DFT results

binary-encounter-Bethe (BEB) theory on Hartree-Fock orbitals with an ωB97M-V threshold gives gaseous SnH3Et (name: ethyltrihydridotin) (remark: not checked against measurements) a maximum of the total ionization cross section σ_ion(E) for electron collisions of 10.7 Å² and a peak position of the electron-impact ionization cross section of 65 eV.
hybrid DFT (HSE06) gives interstitial O near the interface of Si4O5N2 on Si(001) (0.5 Å into the amorphous Si4O5N2 from interface 2, bonded to 2 Si at charge 0) (remark: one site in one model; shallow levels aren't counted; the defect moves or rebonds away from this site) a thermodynamically stable charge state across the entire band gap of Si of 0.00 e.
HSE06 on r²SCAN geometries predicts that an In atom (bonded to 5 O and 1 H; to 5 O without the defect; 1.90 Å from the defect) at interstitial H (charge -1; as H on metal; nearest metals In at 1.9 Å, In at 1.9 Å, In at 2.8 Å, Zn at 3.0 Å and Zn at 3.2 Å) in amorphous In-Ga-Zn-O (In:Ga:Zn = 5:1:6) (remark: such values missed their lab check, which had only other elements; a learned potential made the glass; usually not the lowest form at this charge; the sign means little, as η is near 1) has a QCC C_Q for In-115 of -101 MHz.
DFT (r2SCAN) gives a Zn atom (neighbours O at 1.90, 1.97, 1.99 and 2.20 Å; nearest metal Zn at 2.91 Å; 2.77 Å from the defect) at an O vacancy (charge +2; the missing O was bonded to 2 In and 1 Zn; nearest metals In at 2.0 Å, In at 2.1 Å, Zn at 2.8 Å, Zn at 3.3 Å and Zn at 3.5 Å) in amorphous In-Zn oxide (In:Zn = 1:1) (remark: such values missed their lab check; a learned potential made the glass) a ⁶⁷Zn quadrupolar coupling constant C_Q of 19.4 MHz and an asymmetry η_Q of the quadrupole coupling tensor of 0.54.
r²SCAN on r²SCAN+rVV10 geometries predicts that a surface O atom (bonded to 3 Hf, and to Hf of the adsorbate; 1.3 Å below the adsorbate-free surface's top heavy atom) beside the adsorbed product of the step O-H* + HfCp(NMe2)3 → O-Hf(NMe2)3* + CpH on hydroxylated monoclinic HfO2(-111) surface (2.3 terminal OH/nm², 2.3 bridging OH/nm²) (0.76 nm⁻² coverage) (remark: the product may have lower forms) has a ground-state q_Bader(O) of -1.37 e and a Bader charge on core-ionised O, counting the hole's positive charge of -0.83 e.
PBEsol on r²SCAN geometries gives interstitial tungsten (W_i) in cubic TaC (tantalum carbide) [Fm-3m, no. 225] (remark: not checked against measurements) a solution energy of W relative to bulk W of 11.70 eV.
DFT (r2SCAN) gives the (552)[1-10] symmetrical tilt grain boundary in the β phase of tin (remark: this method missed its lab check; r2SCAN puts another bulk phase lower; may depend on the cell's size; the boundary is a wide layer) a GB energy of 0.277 J m-2 and a volume expansion per unit grain boundary area of 0.26 angstrom.
hybrid DFT (HSE06) predicts that a zinc dopant on an yttrium site (ZnY) in cubic yttrium oxide (minimum-energy configuration at every charge state) (remark: not checked against measurements) has a V_rel (q = -1, E_F = VBM) of -5.0 Å^3, a relaxation volume of the defect with charge -1, electron chemical potential at the CBM of -9.7 Å^3, a dE_f/dε_∥ ((001) biaxial strain, tension positive, charge state -1, E_F = E_VBM) of 48 meV/%, a strain derivative of the defect formation energy for uniaxial stress along [110] (tensile strain positive), charge state -1, E_F at the VBM, minimum over defect orientations of 3 meV/% and an upper limit over orientations of the formation energy vs. tensile strain slope, uniaxial stress along [110], charge -1, Fermi energy at the valence band edge of 36 meV/%.